First-principles data

Q: What does r2SCAN+D4 give for the (100) surface of Zn2CdO3 in Cmc21 (5.1 Å film)?
A: The E_vac − E_CBM is 4.80 eV.

Task: estimate the HSE06@PBE result for TlBS3 (010) in #14 (5.9 Å film).
Answer: E_vac − E_CBM 2.25 eV

Q: What does PBE0@PBE give for a sheet of BiSbTe3 in R3m (2 layers) (remark: doubtful)?
A: The E_vac − E_CBM is 3.95 eV.

Task: estimate the PBEsol result for GeSi2N4 (010) in #11 (7.4 Å film).
Answer: E_vac − E_CBM 4.80 eV

Q: What does LDA give for a sheet of Sn2S3Se in Pm (2 layers) (remark: doubtful)?
A: The E_vac − E_CBM is 5.47 eV.

Q: What does LDA give for a 2D form of Hg2SiO4 in #70 (1 layer)?
A: The E_vac − E_CBM is 4.00 eV.

Task: estimate the HSE06 result for the (010) surface of In5NP3As in Imm2 (4.1 Å film).
Answer: E_vac − E_CBM 4.13 eV

Q: What does LDA give for AlGaN2 (11-20) in #156 (6.2 Å film)?
A: The E_vac − E_CBM is 3.79 eV.

Task: estimate the TPSS result for the (11-20) surface of CuPt-ordered InGaAs2 in R3m (8.4 Å film).
Answer: E_vac − E_CBM 3.92 eV

Task: estimate the PBEsol result for In2AsSb (11-20) in #156 (4.4 Å film).
Answer: E_vac − E_CBM 3.64 eV

Q: What does PBEsol give for In2PSb (11-20) in #156 (8.7 Å film)?
A: The E_vac − E_CBM is 3.89 eV.

Task: estimate the LDA result for a 2D form of TiHf2S6 in #12 (1 layer).
Answer: E_vac − E_CBM 5.85 eV